Simulation summary

We ran DFT-HSE06 on monoclinic ordered Sn0.5Ge0.5Se2 (C2) (uniaxial strain ∥ [100]: -1%) and found that its min. optical phonon freq. at Γ (imag. as negative) is 48.16 1/cm.
We ran rev-vdW-DF2 on tetragonal Sb4AlNAs4 (I-4) and found that its formation energy per atom is 0.2 eV/atom.
We ran DFT-PBEsol on β′-MoO3 and found that its shortest Mo–X distance (X in the first shell) is 1.730 Å and its d_max from Mo to its first coordination shell is 2.236 Å.
When ZnSeSC2O6F6 (R3) is calculated with r2SCAN+D4, the computed VBM–CBM gap is 4.5 eV.
When layered NbLiO2 (ε_biax = -2% in the (10-10) plane) is calculated with DFT-PBEsol, the computed Eg (direct) is 1.485 eV.
When RbICl (Cm) is calculated with HISS, the computed VBM–CBM gap is 3.5 eV.
When Cu3VS2Te2 (Cmm2) is calculated with DFT-r2SCAN, the a is 7.797 Å, the unit-cell parameter b is 8.203 Å, the unit cell dimension c is 5.620 Å, the D_calc is 5.182 g/cm³ and the ⟨dNN⟩ is 2.323 Å.
We ran PET-OMAD-S (machine-learned potential) on monoclinic Al2GaN2Sb (P2_1) and found that its volume is 15 Å^3/atom.
When ZnMoO4 (P2/c) is calculated with DFT-PBEsol (remark: doubtful: two programs disagree under PBEsol), the κl,avg (300 K) is 3.549 W/m·K and the lattice thermal conductivity (κxx + κyy + κzz)/3 at room temperature with one isotope per element is 3.577 W/m·K.
When Hg2AuCu (P4/mmm) is calculated with r2SCAN+SOC (remark: doubtful: the cell and its end members may not have kept one structure), the excess enthalpy over a mechanical mixture of Pm-3m Au3Cu and Pm-3m Hg3Cu is -6.128 meV atom⁻¹.
We ran MACE-MPA-0 (machine-learned potential) on Mg2Zr2Zn (I4/mmm) and found that its G_VRH is 29.90 GPa, its polycrystalline Young's modulus (Hill) is 76.98 GPa, its stiffness matrix element C11 is 93.48 GPa, its stiffness matrix element C12 is 36.25 GPa, its stiffness matrix element C13 is 52.75 GPa and its stiffness matrix element C33 is 72.20 GPa.
When orthorhombic Zr2LuY3P6 (Amm2) is calculated with r2SCAN+SOC, the DOS within ~0.4 eV of EF is 0.262 states/eV per atom and the excess enthalpy over a mechanical mixture of I4/mmm Y2ZrP3 and I4/mmm Lu2ZrP3 is 3.805 meV atom⁻¹.
We ran PET-OMat-S (machine-learned potential) on orthorhombic ordered TaW1.5Mo0.5 (Amm2) and found that its formation energy per atom is -0.1 eV/atom.
When hexagonal Cu2Sc (P6/mmm) is calculated with r2SCAN-L, the volume is 16 Å^3/atom.
When orthorhombic Al2V (Cmmm) is calculated with HSE12s, the min. optical phonon freq. at Γ (imag. as negative) is 221.8 1/cm.
We ran DFT-r2SCAN on cubic PtCu2 (Fd-3m) and found that its ρ(300 K) is 5 μΩ cm.
We ran DFT-PBEsol on hexagonal Al2BaO4 (P6_322) (sheared by +5.4% between the [1-100] and [0001] axes) and found that its strain energy is 2.210 meV atom⁻¹ and its tangential stress is 1.332 GPa.
We ran DFT-HSE06 on tetragonal Zn2Nb3 (I4/mmm) and found that its min. optical phonon freq. at Γ (imag. as negative) is 85.49 1/cm.
We ran DFT-r2SCAN on BaAlGaB2O7 (R3) (-1.2% uniaxial strain along [11-20]) and found that its volume is 15 Å^3/atom.
We ran DFT-HSE06 on rhombohedral ordered Cd0.4Zn0.6S0.6Se0.4 (R3m) and found that its a is 4.016 Å, its unit cell dimension c is 50.13 Å, its D_calc is 4.803 g/cm³ and its ⟨dNN⟩ is 2.436 Å.
When AgNiP (F-43m) is calculated with OFR2, the DOS within ~0.2 eV of EF is 0.664 states/eV per atom and the Fermi velocity averaged over the Fermi surface is 5.840 10⁵ m/s.
When YHBr2 (P63/mmc) is calculated with rVV10, the computed VBM–CBM gap is 3.4 eV.
When monoclinic BiSAt (P2_1/m) (uniaxial strain ∥ [100]: +1.5%) is calculated with PBE0, the computed Eg (direct) is 2.721 eV.
When tetragonal ZnCoMn2 (P4mm) (at a pressure of 10 GPa) is calculated with DFT-PBEsol (remark: doubtful), the min. optical phonon freq. at Γ (imag. as negative) is 179.5 1/cm.